Within RPBE//r2SCAN+rVV10, the reaction 2 As (top layer) → As2(g) + a dimer vacancy (desorption of a group V dimer) at the two atoms of one dimer (bare As and bare As) on clean AlAs(001)(2×4)-β2 (topmost dimer, cell area 2.57 nm²) (remark: not checked against measurements; for the first to leave a perfect terrace) is found to have a reaction energy with products at infinite separation of 3.13 eV. C2H5* → C2H4* + H* on Al/Rh-terminated RhAl(110) was studied in rev-vdW-DF2 (remark: not checked against measurements), where its energy of reaction with all species adsorbed separately equals -0.51 eV. Within r2SCAN+rVV10, the reaction O-H* + Ru(acac)2(CO)2 → O-Ru(acac)(CO)2* + Hacac (Ru(acac)2(CO)2 = bis(acetylacetonato)dicarbonylruthenium) at a full inhibitor layer of bis(dimethylamino)dimethylsilane (bound by SiMe2(NMe2)2 + H* → SiC4H12N* + C2H7N; 0.7 per nm²) on model SiOCH: methylated a-SiO2, 2.8 Si-CH3 nm⁻², 1.4 OH nm⁻² (lateral cell area: 1.45 nm²) (remark: not checked against measurements; one patch of a glass that a learned potential made; the slab may have a lower form) is found to have a ΔE_rxn (separated reactants → adsorbed products) of 0.29 eV and a net reaction energy with reactants and products at infinite separation of 1.53 eV. the dissociation of adsorbed NHN into adsorbed N2 and H on Mo(321) was studied in r2SCAN+rVV10//rev-vdW-DF2 (remark: not checked against measurements), where its energy of reaction with all species adsorbed separately equals -1.06 eV. Within optB88-vdW//rev-vdW-DF2, (CH3)3CNH2* → CH3C(CH2)(CH3)NH2* + H* on N/Ti-terminated TiN(100) (remark: not checked against measurements) is found to have an energy of reaction with all species adsorbed separately of 0.79 eV. H–N bond scission of NH* to H* + N* over the Al termination of Al3Ta(110) was studied in rev-vdW-DF2 (remark: not checked against measurements), where its energy of reaction with all species adsorbed separately equals 0.96 eV. The reaction N-H* + HfI4 → N-HfI3* + HI on AlN(0001) with every outermost Al atom capped, 75% by NH2 and 25% by NH3 (lateral cell area: 1.00 nm²) was studied in HSE06-D3(BJ)//r2SCAN+rVV10 (remark: not checked against measurements; the polar slab has an unscreened field), where its net reaction energy with reactants and products at infinite separation equals -1.54 eV. the reaction CH3NH2* → CH3* + NH2* on Si-terminated ZrSi2(021) (axes c < a < b) was studied in r2SCAN+rVV10//rev-vdW-DF2 (remark: not checked against measurements), where its energy of reaction with all species adsorbed separately equals -2.06 eV. Within r2SCAN+rVV10, the reaction O-H* + MoO2Cl2 → O-MoO2Cl* + HCl on amorphous HfO2 with 6.7 OH per nm² (1.19 nm² cell) (remark: not checked against measurements; one patch of a glass that a learned potential made) is found to have a ΔE_rxn (separated reactants → adsorbed products) of -1.19 eV, a net reaction energy with reactants and products at infinite separation of -0.84 eV and a product desorption energy of 0.35 eV. Within RPBE//rev-vdW-DF2, decomposition of adsorbed Al(CH3)2 to adsorbed Al(CH3) and adsorbed CH3 on the Ru(10-11) surface (remark: this method puts whole depositions too far uphill) is found to have an energy of reaction with all species adsorbed separately of -0.74 eV. Within r2SCAN+rVV10//rev-vdW-DF2, the elementary step SiH4(ads) + Cl(ads) → SiH3(ads) + HCl(ads) on the Si-terminated (111) surface of NiSi2 (remark: not checked against measurements) is found to have an energy of reaction with all species adsorbed separately of 0.66 eV. (CH3)2NNH2* → CH3N(CH3)NH* + H* on Hf/N-terminated HfN(100) was studied in optB88-vdW//rev-vdW-DF2 (remark: not checked against measurements; the program warned about an electronic state), where its energy of reaction with all species adsorbed separately equals -1.01 eV. Within HSE06-D3(BJ)//r2SCAN+rVV10, the reaction HfCl4 → HfCl3* + Cl* on hydroxylated monoclinic ZrO2(-111), with 4.5 bridging OH per nm² (1.33 nm² cell) (remark: not checked against measurements; the product is barely a minimum) is found to have a ΔE_rxn (separated reactants → adsorbed products) of -2.54 eV. the reaction Rh(Me-amd)(CO)2* → Rh(CO)2* + Me-amd* on Rh(111) (Me-amd: N,N'-dimethylacetamidinate) was studied in RPBE//rev-vdW-DF2 (remark: this method puts whole depositions too far uphill), where its energy of reaction with all species adsorbed separately equals -0.31 eV. Within rev-vdW-DF2//r2SCAN+rVV10, the etch step *Al + *F → AlF(g) (the Al is an adatom, and takes F from the terrace) on F-covered NiAl(110) (1.1 F/nm² on the terrace) (lateral cell area of 0.92 nm²) (remark: not checked against measurements; another form of the site takes a further ligand with no barrier) is found to have a ΔE_rxn (to separated products) of 0.85 eV and an energy change of the surface reaction up to the adsorbed products, without desorption of -1.28 eV. The reaction N-H* + SiH4 → N-SiH3* + H2 on amorphous Si3N4 with 4.3 NH2 and 4.3 NH per nm² (1.16 nm² cell) was studied in r2SCAN+rVV10 (remark: not checked against measurements; its edge-sharing tetrahedra may be unusually reactive; one patch of a glass that a learned potential made; the slab has a lower form), where its ΔE_rxn (separated reactants → adsorbed products) equals -0.67 eV, its net reaction energy with reactants and products at infinite separation equals -0.58 eV and its product desorption energy equals 0.08 eV. the reaction cyclo[CCCH2CH2CCHCH2CH]* + O* → cyclo[CCCH2CHCCHCH2CH]* + OH* on Ir(111) was studied in optB88-vdW//rev-vdW-DF2 (remark: not checked against measurements), where its energy of reaction with all species adsorbed separately equals 0.38 eV. the reaction Mo((CH3)3CN)2(N(CH3)2)2(NH2)* + H* → Mo((CH3)3CN)2(N(CH3)2)(NH2)* + HN(CH3)2* on Mo/N-terminated β-Mo2N(001) was studied in rev-vdW-DF2 (remark: this method puts whole depositions too far uphill), where its energy of reaction with all species adsorbed separately equals -1.82 eV. Within r2SCAN+rVV10, the reaction O-H* + O-GaMe2* → (O)2GaMe* + CH4 (later ligand exchange; following O-H* + GaMe3 → O-GaMe2* + CH4; the grafted Ga is bonded to one O and one OH of the surface) on hydroxylated rutile SnO2(110) with 4.7 terminal OH and 4.7 μ-OH per nm² (1.29 nm² slab cell) (remark: not checked against measurements; sensitive to the slab's thickness) is found to have a reaction energy to the separated products at the best site found of 0.28 eV. Within RPBE//rev-vdW-DF2, the dissociation of adsorbed CH3N(CH)CH3 into adsorbed CH3N(C)CH3 and H on Co(0001) (remark: not checked against measurements) is found to have an energy of reaction with all species adsorbed separately of -0.93 eV. The etch step *OH + *OH → *O + H2O(g) (H2O forming from OH and a neighbouring OH; once the site has reacted with 2 HF) on bare tetragonal SrTiO3(001), TiO2-ended (1.21 nm² cell) was studied in HSE06-D3(BJ)//r2SCAN+rVV10 (remark: not checked against measurements; the initial surface may have a lower form), where its ΔE_rxn (to separated products) equals 1.38 eV and its energy change of the surface reaction up to the adsorbed products, without desorption equals 0.82 eV. the dissociation of cyclo[CH2CH2CH2CHCH]* into cyclo[CH2CH2CHCHCH]* and H* on Sc/Si-terminated ScSi(010) (c < a < b setting) was studied in rev-vdW-DF2 (remark: not checked against measurements; the program warned about an electronic state), where its energy of reaction with all species adsorbed separately equals -0.22 eV. Within rev-vdW-DF2//r2SCAN+rVV10, the reaction [C4H10O3P]* + HfCp(NMe2)3 → NMe2* + [C4H10O3P]Hf(C5H5)(NMe2)2* (HfCp(NMe2)3 = (cyclopentadienyl)tris(dimethylamido)hafnium) at a full inhibitor layer of butylphosphonic acid (bound by BuPO3H2 → PC4H10O3* + ½ H2; 5.4 per nm²) on pristine Cu(111) (lateral cell area: 1.48 nm²) (remark: not checked against measurements; a product has no bond to the surface, and might desorb; a surface atom is drawn up, over an unknown barrier) is found to have a ΔE_rxn (separated reactants → adsorbed products) of 0.09 eV. Within rev-vdW-DF2, the reaction SiClI* → SiI* + Cl* on Ni/Si-terminated NiSi(111) (remark: not checked against measurements; the surface itself rearranges; a bond is so stretched that an adsorbate may be little more than its pieces) is found to have an energy of reaction with all species adsorbed separately of -0.80 eV.